First-principles data

- Mo2SSe3 in P3m1: GFN1-xTB (tight binding) (remark: doubtful: it relaxed to a cell whose proportions differ from the given one's by over 8%) polycrystalline shear modulus in the Voigt-Reuss-Hill approximation 21.35 GPa, Young's modulus E in the Hill approximation 55.60 GPa, C$_{11}$ 131.9 GPa, C$_{12}$ 33.63 GPa, C$_{13}$ 9.80 GPa
- Ge$_5$Si$_5$C$_4$ in R3m, rhombohedral: MACE-MPA-0 (machine-learned potential) polycrystalline shear modulus in the Voigt-Reuss-Hill approximation 40.32 GPa, Young's modulus E in the Hill approximation 106.9 GPa, C$_{11}$ 132.0 GPa, C$_{12}$ 57.93 GPa, C$_{13}$ 89.87 GPa, C$_{33}$ 253.7 GPa
- ZnIn$_2$GeAs$_4$ in I$\bar{4}$2m, tetragonal: SG4 polycrystalline shear modulus in the Voigt-Reuss-Hill approximation 29.65 GPa, Young's modulus E in the Hill approximation 76.62 GPa, C$_{11}$ 87.32 GPa, C$_{12}$ 47.44 GPa, C$_{13}$ 48.81 GPa, C$_{33}$ 88.58 GPa
- SiNiGe in Pnma, orthorhombic: PET-OMat-S (machine-learned potential) polycrystalline shear modulus in the Voigt-Reuss-Hill approximation 56.03 GPa, Young's modulus E in the Hill approximation 143.8 GPa, Hill-averaged Poisson ratio 0.283, isotropic aggregate V$_P$ 5.530 km s⁻¹, polycrystalline shear wave velocity 3.043 km s⁻¹, Debye characteristic temperature from elastic data 413.3 K
- Bi4Te2S in R-3m: LDA polycrystalline shear modulus in the Voigt-Reuss-Hill approximation 25.44 GPa, Young's modulus E in the Hill approximation 64.59 GPa, C$_{11}$ 90.48 GPa, C$_{12}$ 28.06 GPa, C$_{13}$ 34.39 GPa, C$_{33}$ 54.87 GPa
- ScGa3Al2N6 in C222: PET-OMAD-S (machine-learned potential) polycrystalline shear modulus in the Voigt-Reuss-Hill approximation 79.83 GPa, Young's modulus E in the Hill approximation 208.2 GPa, Hill-averaged Poisson ratio 0.304, isotropic aggregate V$_P$ 7.760 km s⁻¹, polycrystalline shear wave velocity 4.117 km s⁻¹, Debye characteristic temperature from elastic data 606.5 K
- Hf$_4$GaGeB$_2$ in P$\bar{6}$m2, hexagonal: PET-MAD-S 1.6 (machine-learned potential) polycrystalline shear modulus in the Voigt-Reuss-Hill approximation 74.23 GPa, Young's modulus E in the Hill approximation 184.1 GPa, C$_{11}$ 195.1 GPa, C$_{12}$ 68.66 GPa, C$_{13}$ 81.32 GPa, C$_{33}$ 210.3 GPa
- Zn$_3$GaFeO$_6$ in R3m, rhombohedral: PET-OMat-S (machine-learned potential) polycrystalline shear modulus in the Voigt-Reuss-Hill approximation 46.75 GPa, Young's modulus E in the Hill approximation 126.8 GPa, C$_{11}$ 217.8 GPa, C$_{12}$ 145.8 GPa, C$_{13}$ 88.11 GPa, C$_{33}$ 247.7 GPa
- HfPd$_8$ in I4/mmm, tetragonal: GFN1-xTB (tight binding) polycrystalline shear modulus in the Voigt-Reuss-Hill approximation 34.68 GPa, Young's modulus E in the Hill approximation 95.55 GPa, C$_{11}$ 197.9 GPa, C$_{12}$ 85.95 GPa, C$_{13}$ 111.0 GPa, C$_{33}$ 160.4 GPa
- Mn$_2$Au$_4$Ag$_3$ in C2/m, monoclinic: PET-OMat-S (machine-learned potential) polycrystalline shear modulus in the Voigt-Reuss-Hill approximation 28.41 GPa, Young's modulus E in the Hill approximation 78.25 GPa, Hill-averaged Poisson ratio 0.377, isotropic aggregate V$_P$ 3.315 km s⁻¹, polycrystalline shear wave velocity 1.472 km s⁻¹, Debye characteristic temperature from elastic data 191.6 K
- Cu$_3$Cd$_2$AsO$_6$ in C2/m, monoclinic: MACE-MPA-0 (machine-learned potential) polycrystalline shear modulus in the Voigt-Reuss-Hill approximation 31.57 GPa, Young's modulus E in the Hill approximation 86.16 GPa, Hill-averaged Poisson ratio 0.365, isotropic aggregate V$_P$ 5.011 km s⁻¹, polycrystalline shear wave velocity 2.312 km s⁻¹, Debye characteristic temperature from elastic data 323.8 K
- Ba$_2$Ag$_3$Se$_2$S$_2$ in I4/mmm, tetragonal: PET-MAD-S 1.6 (machine-learned potential) polycrystalline shear modulus in the Voigt-Reuss-Hill approximation 19.81 GPa, Young's modulus E in the Hill approximation 51.71 GPa, C$_{11}$ 111.7 GPa, C$_{12}$ 21.05 GPa, C$_{13}$ 27.49 GPa, C$_{33}$ 49.00 GPa